Calculated properties

According to PBEsol, rhombohedral aluminum carbide [R-3m] ((0001) biaxial strain, ε = +1.5%) has a calculated energy band gap of 1.25 eV. Measurements on unstrained Al4C3 (R-3m) find a band gap of 3.0 eV (approximate value).
At the GLLB-SC level, ordered BaHf0.5Zr0.5O3 [P4/mmm] (at a pressure of 4.5 GPa) shows a calculated energy band gap of 6.41 eV.
At the HSE06@PBE level, Na3AgH4O4 [Cm] (uniaxially strained by -2.25% along [010], zero transverse strain) shows a calculated energy band gap of 2.80 eV.
According to vdW-DF2, Al4HfZrC5 [R3m] has a calculated energy band gap of 0.00 eV.
According to mBJ, Ge6TeSe5 [Cm] (-1.2% uniaxial strain along [001]) has a calculated energy band gap of 0.32 eV.
According to PBE, Sn3N4 [P31c] has a calculated energy band gap of 0.36 eV. Experimentally, Sn3N4 (γ, spinel, Fd-3m) has a band gap of 1.55 eV.
At the optB86b-vdW level, SnZnO2 [Pmma] (remark: doubtful: so small a gap may close between the k-points) shows a calculated energy band gap of 0.04 eV.
According to HSEsol, ordered RuGe0.25Si0.75 [R3] (remark: doubtful: the step to a band edge, which was taken from another method's bands, may not hold here) has a calculated energy band gap of 0.58 eV.